{"formula": "isolated neutral Y–In diatomic system", "case": "unrestricted formalism, lowest electronic state obtained", "xc": "scalar-relativistic CCSD(T)", "remark": "unlike r2SCAN's", "net number of unpaired spins (0.4 Å apart)": 0.00, "net number of unpaired spins (0.45 Å apart)": 4, "net number of unpaired spins (0.8 Å apart)": 0.00, "net number of unpaired spins (0.9 Å apart)": 0.00, "net number of unpaired spins (1.3 Å apart)": 0.00, "net number of unpaired spins (1.4 Å apart)": 0.00}
{"formula": "*CHCC → *CH + *C2 on the Si-terminated (111) facet of CoSi2", "xc": "optB88-vdW//rev-vdW-DF2", "remark": "not checked against measurements", "reaction energy (each species adsorbed separately) [eV]": 0.83}
{"formula": "gas-phase dissociation EtSH⁺ → CH3CHSH + H⁺", "case": "parent molecule: ethanethiol", "xc": "ωB97M-V//ωB97X-D3(BJ)", "remark": "not checked against measurements", "dissociation energy at 0 K [eV]": 8.23}
{"formula": "amorphous In-Zn oxide (In:Zn = 1:3)", "case": "O atom (bonded to 4 Zn; 3.10 Å from the defect) at an O vacancy holding one H (charge +1; as H on metal; the missing O was bonded to 1 In and 3 Zn; nearest metals Zn at 1.9 Å, Zn at 1.9 Å, Zn at 2.5 Å, In at 2.7 Å and In at 3.3 Å)", "xc": "r2SCAN meta-GGA", "remark": "not checked against measurements; a learned potential made the glass; the structure isn't a minimum in HSE06; without the cell's charged background, about 0.2 eV higher per unit of positive charge; with the core hole its sign may differ", "initial-state O 1s binding-energy shift (relative to its element's mean in the defect-free film) [eV]": -0.04, "initial-state O 1s binding-energy shift (relative to the same atom without the defect) [eV]": -0.05}
{"formula": "Si2Cl6 surface species on an MoSi2(112) slab (tetragonal, Si-terminated)", "xc": "optB88-vdW//rev-vdW-DF2", "remark": "the same calculation in rev-vdW-DF2 missed its lab check on binding energies", "harmonic free energy of adsorption at 10 Pa (200 °C) [eV]": 0.57, "harmonic free energy of adsorption at 10 Pa (300 °C) [eV]": 0.83, "harmonic free energy of adsorption at 10 Pa (400 °C) [eV]": 1.09}
{"formula": "AlN with 33.3% cation-site Lu doping in the layered-hexagonal (h-BN-type) phase, layers held planar", "case": "lattice-matched in plane to wurtzite (0001), biaxially strained by +1%, one SQS supercell (Al32Lu16N48)", "xc": "r2SCAN meta-GGA", "remark": "not checked against measurements", "lattice constant a [Å]": 3.349, "lattice constant c [Å]": 4.659}
{"formula": "β-phase Ga2O3 (C2/m) at a doping level of 3.2×10²¹ cm⁻³ (Sb substituting for 8.33% of the Ga atoms)", "case": "periodic neutral impurity centers of C_1h symmetry, 6 O in the first coordination shell, pristine r2SCAN lattice vectors, non-SOC calculation", "xc": "HSE06 on r²SCAN geometries", "remark": "not checked against measurements", "calculated mean energy of the impurity band in the gap (above the valence band edge) [eV]": 2.62, "calculated bottom of the impurity band in the gap (above the valence band edge) [eV]": 2.04, "calculated top of the impurity band in the gap (above the valence band edge) [eV]": 2.79, "filling of the impurity band in the gap [%]": 100, "share on Sb of the impurity band in the gap [%]": 36, "share on Sb's neighbors of the impurity band in the gap [%]": 53}
{"formula": "pristine C54-TiSi2(001)", "case": "reaction HfCl4 → HfCl3* + Cl* at a full inhibitor layer of ethanol (bound by EtOH → C2H5O* + H*; 5.1 per nm²), less one molecule per cell,, 1.57 nm² surface unit cell", "xc": "optB88-vdW//r²SCAN+rVV10", "remark": "not checked against measurements; the inhibitors move aside, over an unknown barrier; the slab has a lower form", "reaction energy (from the separated reactants to the adsorbed products) [eV]": -1.08}
{"formula": "gas-phase dissociative ionization e⁻ + SiCpF3 → SiCpF2⁺ (rearranged) + F + 2 e⁻", "xc": "B2GP-PLYP-D3(BJ)//ωB97X-D3(BJ)", "remark": "not checked against measurements", "thermochemical threshold energy at 0 K [eV]": 13.56}
{"formula": "a-Ga2O3", "case": "O atom (bonded to 3 Ga; 3.51 Å from the defect) at interstitial H (charge +1; as a hydroxyl; nearest metals Ga at 2.5 Å, Ga at 2.6 Å, Ga at 2.9 Å, Ga at 3.0 Å and Ga at 3.3 Å)", "xc": "LAK on r²SCAN geometries", "remark": "such values missed their lab check; a learned potential made the glass", "quadrupole coupling C_Q of ¹⁷O [MHz]": 3.44}
{"formula": "GaN with 25% cation-site Yb doping in the layered-hexagonal (h-BN-type) phase, layers held planar", "case": "stress-free, Ga36Yb12N48 SQS supercell, one configuration", "xc": "r²SCAN+rVV10", "effective coordination number of Ga": 3.7, "mean bond length of Ga [Å]": 1.979, "effective coordination number of Yb": 4.7, "mean bond length of Yb [Å]": 2.217, "effective coordination number of N": 3.7, "mean bond length of N [Å]": 2.023}
{"formula": "rhombohedral molybdenum disulfide", "case": "chromium incorporated on the molybdenum sublattice", "xc": "r²SCAN+rVV10", "unpaired electrons (charge 0)": 0.0, "unpaired electrons (charge -1)": 1, "local moment on the Cr atom (charge -1, in its PAW sphere) [μB]": 1.47}
{"formula": "dissociation of adsorbed CHNH2 to adsorbed CHNH and H on Sc/Si-terminated ScSi(010) (unit cell with c < a < b)", "xc": "rev-vdW-DF2", "remark": "this method missed its lab check", "activation barrier from the adsorbed reactant [eV]": 0.81}
{"formula": "lanthanum-doped Hf0.5Zr0.5O2 in the polar Pca2_1 phase, La on 6.25% of cation sites with compensating V_O on 1.56% of O sites", "case": "in-plane cell vectors of the polar phase's (001) plane scaled by -2% biaxial strain, own orientation of lowest energy, one special quasi-random Hf15Zr15La2O63 cell", "xc": "r²SCAN+rVV10", "effective coordination number of O": 3.3, "mean bond length of O [Å]": 2.138}
{"formula": "BN (boron nitride)", "sg": "F-43m", "case": "complex of oxygen incorporated on the nitrogen sublattice and carbon incorporated on the nitrogen sublattice, lowest-energy configuration for each charge state", "xc": "DD-r²SCAN", "remark": "not checked against measurements", "relaxation volume (charge +1, Fermi level at the valence band top) [Å³]": 2.6, "relaxation volume (charge +1, Fermi level at the conduction band bottom) [Å³]": 3.2, "slope of the formation energy with tensile biaxial strain in the (001) plane (charge +1, Fermi level at the valence band top, minimum over orientations) [meV/%]": -121, "slope of the formation energy with tensile biaxial strain in the (001) plane (charge +1, Fermi level at the valence band top, maximum over orientations) [meV/%]": -81, "slope of the formation energy with tensile strain under uniaxial stress along [110] (charge +1, Fermi level at the valence band top, minimum over orientations) [meV/%]": -67, "slope of the formation energy with tensile strain under uniaxial stress along [110] (charge +1, Fermi level at the valence band top, maximum over orientations) [meV/%]": -25}
{"formula": "alpha-germanium telluride", "case": "boron incorporated on the germanium sublattice, atoms exchanged with reservoirs of the pure elements", "xc": "HSE06 hybrid DFT", "remark": "not checked against measurements", "formation energy with Fermi level in mid gap [eV]": 2.38, "most stable charge with Fermi level in mid gap [e]": 1, "formation energy with Fermi level at valence band top (charge +1) [eV]": 2.02, "formation energy with Fermi level at valence band top (charge 0) [eV]": 2.45, "formation energy with Fermi level at valence band top (charge -1) [eV]": 3.14}
{"formula": "gaseous BCl2(NHtBu)", "case": "name: (tert-butylamino)dichloroborane", "xc": "r²SCAN-D4//ωB97X-D3(BJ)", "remark": "not checked against measurements; the ion is at best metastable", "anion vertical detachment energy [eV]": 1.24}
{"formula": "monoclinic hafnium oxide", "case": "cadmium incorporated on the hafnium sublattice, q = -2", "xc": "r2SCAN meta-GGA", "Bader charge of O (one atom 2.2 Å from the defect's centre, the lower in value of 2 sorts there) [e]": -1.32, "Bader charge of O (mean over 2 atoms 2.2 Å from the defect's centre, the higher in value of 2 sorts there) [e]": -1.26, "Bader charge of O (one atom 2.3 Å from the defect's centre) [e]": -1.27, "Bader charge of O (mean over 3 atoms 2.4 Å from the defect's centre) [e]": -1.33, "Bader charge of Hf (one atom 3.3 Å from the defect's centre) [e]": 2.63, "Bader charge of Hf (mean over 4 atoms 3.4 Å from the defect's centre) [e]": 2.65}
{"formula": "a-InZnO (In:Zn = 2:1)", "case": "O atom (bonded to 2 In and 2 Zn at 2.05 to 2.19 Å), quenched sample no. 2, free of defects", "xc": "LAK on r²SCAN geometries", "remark": "such values missed their lab check; a learned potential made the glass", "quadrupole coupling C_Q of ¹⁷O [MHz]": -3.40}
{"formula": "Rh (rhodium)", "sg": "Fm-3m", "case": "free-standing 2.28 nm thick (100) film, thickness of 12 atomic planes", "xc": "PBEsol on rescaled r²SCAN geometries", "remark": "not checked against measurements", "excess energy over the bulk crystal (0 K) [eV/atom]": 0.208, "excess energy per nominal surface area (0 K) [J/m²]": 2.80}
{"formula": "6-atom iridium cluster on the (111) surface of platinum", "case": "most stable structure located, not reacted with the substrate", "xc": "RPBE", "remark": "the same calculation in r2SCAN+rVV10 missed its lab check", "binding energy per atom against isolated adatoms (positive if bound) [eV]": 1.01, "energy to detach one atom as an isolated adatom [eV]": 1.65, "energy per atom relative to the bulk metal [eV]": 1.21, "binding energy per atom against free atoms (positive if bound) [eV]": 5.32, "energy to split into adsorbed clusters of 4 and 2 atoms [eV]": 2.09, "energy to split into adsorbed clusters of 3 and 3 atoms [eV]": 1.97}
{"formula": "oxygen vacancy (V_O) in amorphous indium gallium zinc oxide with In:Ga:Zn = 2:1:3", "case": "averaged over sites", "xc": "DD-PBE0", "remark": "a learned potential made the glass; not checked against measurements; in r2SCAN it would probably ionise first at most sites; a larger cell would probably lower r2SCAN's barrier at most sites", "lowest single-hop barrier (charge 0, the vacancy moves) [eV]": 1.62}
{"formula": "wz-AlN with a cation-site In concentration of 8.33%", "case": "(0001) film, in-plane biaxial strain -1%, a single quasi-random Al44In4N48 configuration, best (lowest) unconstrained path found for reversing P in 48 f.u.", "xc": "r2SCAN meta-GGA", "remark": "not checked against measurements", "switching barrier [meV per formula unit]": 92.9}
{"formula": "the aqueous conversion of [TiOCl3(OH)]²⁻ (distorted square pyramidal, singlet) to [TiOCl3(OH)(H2O)]²⁻ (octahedral, singlet)", "case": "balanced by liquid water", "xc": "LC-ωPBE-D3(BJ)/SMD//B3LYP-D4 with no outer waters", "remark": "not checked against measurements", "standard Gibbs energy change at 25 °C [kJ/mol]": 9.5}